Simulation summary

diamond cubic silicon [Fd-3m], Ge substitutional complexed with H in an interstitial position, charge 0, spin 1/2, about C3v symmetry, nucleus: Si with 4 Si at 2.36 Å, 4.46 Å from the atom with the most spin, mean of 3 alike by HSE (remark: this charge is never the stable one; probably depends on the cell's size; the isotropic part lacks core polarization) → isotropic ²⁹Si hyperfine coupling a -8.69 MHz, axial ²⁹Si hyperfine coupling b (A∥ = a + 2b) -0.26 MHz
vanadium on W's site in free-standing monolayer WSe2 (2H) under 2% biaxial compression by HSE (remark: a hybrid suits the metal reservoir poorly; a lower bound, as the guest's own compounds aren't counted; not checked against measurements) → formation energy when neutral (W-rich, with V from bcc V) -0.20 eV, formation energy when neutral (Se-rich, with V from bcc V) -2.10 eV
Zr(NEtMe)4 adsorbed on amorphous SiO2 with 4.1 OH per nm², coverage 0.69 per nm², reacted: ZrC12H34N4 (with H2 from the surface, on O) by RPBE-D3//r2SCAN+rVV10 (remark: the same calculation in r2SCAN+rVV10 missed its lab check; one small patch, and a learned potential made the glass; the surface is metastable, as it has a lower form; other products may be lower) → reactive adsorption energy from the gas (negative if exothermic) -3.33 eV
amorphous TiO2 with 4.1 OH/nm², reaction O-H* + HfCl4 → O-HfCl3* + HCl at a full inhibitor layer of acetic acid (bound by AcOH + OH* → C2H3O2* + H2O; 4.1 per nm²), less one molecule per cell,, 1.46 nm² cell by r2SCAN+rVV10 (remark: one patch of a glass that a learned potential made) → Bader charge of the reacting O atom at the transition state -1.22 e, Bader charge of the reacting H atom at the transition state 0.50 e, Bader charge of the reacting Hf atom at the transition state 2.47 e, Bader charge of the reacting Cl atom at the transition state -0.58 e
As DB with one Al, one Ga and one In back bond near the Al2O3/As-terminated In0.5Ga0.5As(001) interface, 1.1 Å into the In0.5Ga0.5As from interface 1, the upper As-terminated (001) face of In0.5Ga0.5As against Al2O3, total charge 0, reaction: among the atoms of As• + HF, a step that breaks F-H and forms As-H by LC-ωPBE (remark: one path at one site in one model; a more direct path may be much lower; not checked against measurements) → energy of the transition state relative to the neutral dangling bond alone and HF in the gas 0.10 eV
iron–ruthenium neutral-atom pair in isolation, lowest electronic state found by scalar-relativistic r2SCAN → highest occupied orbital energy (2 Å apart) -4.24 eV
wurtzite gallium nitride, As replacing N complexed with a N-site vacancy, charge 0, spin 1/2, about Cs symmetry, nucleus: Ga with 4 N at 1.94 to 1.96 Å, 5.56 Å from the atom with the most spin, mean of 2 alike by r2SCAN on HSE06 geometries → quadrupole coupling eQVzz/h of ⁶⁹Ga 6.08 MHz, net spin on the atom (in its Voronoi cell) 0.005 electrons
amorphous InGaZnO_x (In/Ga/Zn molar ratio 3/1/2), Zn atom (bonded to 4 O; 3.58 Å from the defect) at an O vacancy (charge 0; the missing O was bonded to 1 In, 1 Ga and 2 Zn; nearest metals Ga at 1.7 Å, In at 1.9 Å, Zn at 2.4 Å, Zn at 2.9 Å and Zn at 2.9 Å) by r²SCAN (remark: such values missed their lab check; a learned potential made the glass; includes a lasting rearrangement of the glass) → quadrupole coupling C_Q of ⁶⁷Zn 26.7 MHz, field-gradient asymmetry η 0.88
AuAl2 [Fm-3m], F trapped at a vacancy of Al, F next to 1 Al, including the vacancy's formation, F taken from HF with release of H2, removed Al referred to the pure element by r2SCAN+rVV10 on rescaled r2SCAN geometries (remark: not checked against measurements) → solution energy (without zero-point energy) 1.95 eV
Hf0.5Zr0.5O2:Yb (12.5 cat%) in the monoclinic P21/c phase with compensating V_O on 3.12% of sites, stress-free, one quasi-random Hf14Zr14Yb4O62 cell by HSE06 on r2SCAN+rVV10 geometries (remark: not checked against measurements) → energy relative to the polar Pca21 phase -45.4 meV per formula unit
HfO2 in space group Pca2₁ (No. 29), (101) film at 0% biaxial strain, uniform polarization reversal with oxygen crossing the cation planes, through Pbcm by GGA-PBEsol (remark: not checked against measurements) → switching barrier 175.6 meV per formula unit, spontaneous polarization (half the charge switched along c) 67.7 μC/cm²
bare TiN (100) substrate, surface Ti atom (bonded to 5 N, and to C of the adsorbate; 0.1 Å below the adsorbate-free surface's top heavy atom; one of 2 alike) beside intact adsorbed benzaldehyde, coverage 0.86 per nm² by PBEsol ΔSCF on r2SCAN+rVV10 geometries (remark: its lab check passed, but had no case like this) → core-level Ti 2p3/2 binding-energy shift (relative to the substrate's own line) 0.11 eV
aluminum-doped wurtzite Ga0.75Sc0.25N (8.33% of cation sites), stress-free, one quasi-random Ga32Sc12Al4N48 cell, single domain by r²SCAN (remark: the same calculation in r2SCAN+rVV10 missed its lab check) → piezoelectric constant d33 8.7 pm/V, piezoelectric constant d31 -3.5 pm/V, piezoelectric constant d15 -3.0 pm/V, piezoelectric constant d33,f of a clamped film (along c) 5.66 pm/V
Ag at the bcc Mo Σ3(110) twist grain boundary, one solute atom per 0.84 nm² by RPBE (remark: only its sign in r2SCAN was checked against measurements) → Rice-Wang change in the work of separation per solute atom (negative if embrittling) (solute at its most stable site on either fracture surface) -1.80 eV
CH2C(OH)CHCO(a) → CH2C(O)CHCO(a) + H(a) on the Ru(0001) facet by rev-vdW-DF2 → O-H distance in the transition state (breaking bond) 1.32 Å, magnitude of the transition state's imaginary frequency (rigid slab) 1288 cm-1, net Bader charge on the adsorbate in the transition state -0.92 e, zero-point correction to the forward barrier -0.18 eV
one Sb atom on a free-standing pristine PtSe2 monolayer with the octahedral 1T structure by HSE06+rVV10 on r2SCAN+rVV10 geometries (remark: the same calculation in r2SCAN+rVV10 missed its lab check; may not be converged; a lower state that displaces an atom of the sheet isn't counted) → binding energy (at its deepest site, against the free atom, positive if bound) 1.22 eV
IGZO [P2/m], S replacing O, Ga and Zn ordered in rows, charge +1, spin 1/2, on the O site with 2 Ga and 2 Zn at a mean 2.03 Å, about Cs symmetry, nucleus: S with 2 Ga at 2.25 Å and 2 Zn at 2.27 to 2.46 Å, part of the defect and with the most spin by PBEsol on HSE06 geometries (remark: this charge is never the stable one; the isotropic part lacks core polarization) → isotropic ³³S hyperfine coupling a 25.0 MHz, axial ³³S hyperfine coupling b (A∥ = a + 2b) 46.6 MHz
silicon carbodiimide nitride [Aea2], Mg replacing Si by HSE (remark: a charge may not be stable; the host's gap may be too narrow) → transition level above valence band (0/-1) 0.78 eV, transition level below conduction band (0/-1) 5.03 eV
polar orthorhombic Hf0.5Zr0.5O2 (space group 29) with cation-site Ga at 6.25% and compensating O vacancies on 1.56% of the O sublattice, (111) film at +2% biaxial strain, one quasi-random Hf15Zr15Ga2O63 cell, single domain, axis 1 the long one and 3 along the polarization as counted from fluorite by GGA-PBEsol (remark: not checked against measurements) → elastic constant C44 69 GPa, elastic constant C55 41 GPa, elastic constant C66 91 GPa
pseudomorphic Mg on Mo(100) by r2SCAN+rVV10 → biaxial misfit strain (positive if stretched) (against fcc (100) at the same volume per atom) -0.8 %
gaseous CuC3F5O2 in the saturated vapor over solid Cu4(C3F5O2)4 (C3F5O2 has SMILES O=C([O-])C(F)(F)C(F)(F)F), molecular crystal, space group P-1, 2 formula units per primitive cell, an ordered model of a disordered crystal by r2SCAN-D4//rev-vdW-DF2 (remark: the same calculation in rev-vdW-DF2 missed its lab check on differences between like compounds; melting and decomposition are ignored; this method overstates metal-organics' vapor pressures, on average over tenfold; the crystal's bond lengths may be wrong, to judge by measurements; a very soft mode may overstate the entropy and pressure) → mole fraction (at the temperature where the vapor pressure is 1 Torr) 4.9e-15
alpha-alumina, Re replacing Al, charge +1, 3 unpaired electrons by r²SCAN → distance from Re to O (the 3 nearest O) 1.98 Å, stretching force constant between Re and O (the 3 nearest O) 15.8 eV/Å², distance from Re to O (the 4th to 6th nearest O) 2.03 Å, stretching force constant between Re and O (the 4th to 6th nearest O) 11.9 eV/Å²
amorphous InGaZnO_x (In/Ga/Zn molar ratio 2/1/1), O atom (bonded to 3 In; 3.93 Å from the defect) at an O vacancy holding two H (charge +2; as one H on metal and a hydroxyl; the missing O was bonded to 4 In; nearest metals In at 2.0 Å, In at 2.3 Å, In at 2.4 Å, In at 2.7 Å and In at 3.6 Å) by r²SCAN (remark: not checked against measurements; a learned potential made the glass; without the cell's charged background, about 0.2 eV higher per unit of positive charge; with the core hole its sign may differ) → initial-state O 1s binding-energy shift (relative to its element's mean in the defect-free film) -0.10 eV, initial-state O 1s binding-energy shift (relative to the same atom without the defect) 0.24 eV
isolated AlN(0001) slab of 10 cation planes built from the P6_3mc wurtzite phase, 2×2 cell, with 3 × (OH⁻ added on the positive face and H⁺ added on the negative face) per 33 Å² cell by r2SCAN+rVV10 (remark: not checked against measurements) → change from the bulk in the spacing between cation layers 7 and 8 (counted from the polarization's positive face) 0.4 %, change from the bulk in the spacing between cation layers 8 and 9 (counted from the polarization's positive face) 0.4 %, change from the bulk in the spacing between cation layers 9 and 10 (counted from the polarization's positive face) 0.6 %